Calculated properties

Calculations on the P(Si)–F(O) pair in alpha-quartz silica (charge -1, spin 1/2, about C1 symmetry, nucleus: Si with 4 O at 1.59 to 1.63 Å, 4.38 Å from the atom with the most spin) with PBEsol on HSE06 geometries (remark: this charge is never the stable one; the isotropic part lacks core polarization) yield an isotropic ²⁹Si hyperfine parameter A_iso of -42.6 MHz and a ²⁹Si anisotropic HFCC A_aniso (A∥ = A_iso + 2A_aniso) of -1.56 MHz.
With TASK on r2SCAN geometries, we obtain for SnO2 (P42/mnm) doped on the Sn site at an atomic ratio P/(P+Sn) of 4.17% (1.1×10²¹ cm⁻³) (non-SOC calculation, ordered array of neutral impurities, host at its undoped r2SCAN lattice constants) (remark: the same calculation in HSE06 missed its lab check) a cc component of the optical mass tensor for undoped host bands rigidly filled to the same electron density of 0.366 m0 and an in-plane (⊥ c) electron optical mass for the rigid-band host at equal carrier concentration of 0.442 m0.
With r2SCAN on r2SCAN+rVV10 geometries, we obtain for H_O at the 180° domain wall on (010) in polar orthorhombic HfO2 (space group Pca2_1) (3-coordinate O site, defect at (0.25, 0.75, 0.25) of the nonpolar prototype cell, charge state +1, one per 53 Å² of a Pbca-type wall that reverses the tetragonal pattern, keeps polar-layer registry and moves with O crossing the cation plane) (remark: not checked against measurements) a total barrier to moving the same area of domain wall with no defect present of 0.856 eV.
With transition-state theory on optB88-vdW//r2SCAN+rVV10, we obtain for the reaction Ru(chd)(CO)3 → Ru(chd)(CO)2* + CO (Ru(chd)(CO)3 = tricarbonyl(1,3-cyclohexadiene)ruthenium) on amorphous TiO2 with 4.1 OH per nm² (1.46 nm² cell, gas at 10 Pa) (remark: r2SCAN+rVV10 missed its lab check on sticking probabilities; a lower path may exist; one patch of a glass that a learned potential made) a log10 of the net turnover frequency in s⁻¹ at 150 °C, neglecting competing reactions of -9.2, a log10 of the net turnover frequency in s⁻¹ at 250 °C, neglecting competing reactions of -7.6, a log10 of the net turnover frequency in s⁻¹ at 350 °C, neglecting competing reactions of -6.5 and a log10 of the net turnover frequency in s⁻¹ at 450 °C, neglecting competing reactions of -5.7.
With HSE06, we obtain for the N(O)–N(O) pair in InGaZnO4 (IGZO) [P2/m] (Ga and Zn ordered in rows, charge +3, spin 1/2, on the O site with 2 Ga and 2 Zn at a mean 1.99 Å and the O site with 1 Ga and 3 In at a mean 2.15 Å, about Cs symmetry, nucleus: In with 6 O at 2.10 to 2.40 Å and 1 N at 2.35 Å, 2.35 Å from the atom with the most spin) (remark: the isotropic part lacks core polarization) an A_iso(¹¹⁵In) of 114 MHz and an axial component of the ¹¹⁵In hyperfine tensor, (A∥ − a_iso)/2 of 18.9 MHz.
Calculations on a proton bound to O at the head-to-tail 90° domain wall on (101) in tetragonal PbTiO3 (defect of charge +1 located at (0.5, 0.5, 0) in the paraelectric parent cell, one per 89 Å² of wall area) with r2SCAN+rVV10 yield a d_min(H) at the lowest-energy domain-wall site of 0.97 Å, a Bader charge of H at its most stable site at the domain wall of 0.54 e, a d_min(H) in the preferred domain of 0.97 Å and a QTAIM (Bader) net charge of H in its favored domain of 0.54 e.
With r2SCAN-D4//ωB97X-D3(BJ), we obtain for the product complex of the gas-phase protolysis MoF5 + HCl → MoClF4 + HF (doublet) (remark: not checked against measurements) an enthalpy relative to the separated reactants at 298 K of -31.2 kJ mol⁻¹.
With r2SCAN+rVV10, we obtain for an unsupported w-ZnO(11-20) film (P6_3mc, 10 cation layers) (HF coverage of 3 per 29 Å² on each side) (remark: not checked against measurements) a diagonal component of the surface stress tensor along the 5.20 Å cell edge (tension positive) of 0.54 N/m, a surface stress τ transverse to the 5.20 Å unit-cell edge (τ > 0 tensile) of -0.27 N/m and a magnitude of the shear component of the surface stress along the 5.20 Å axis of 0.28 N/m.